According to linear response in r²SCAN, BBeMo2 (Amm2, orthorhombic) has a r2SCAN electron-phonon coupling strength of 0.46.

According to linear response in r²SCAN, BaCu (P63/mmc, hexagonal) has a r2SCAN electron-phonon coupling strength of 0.18.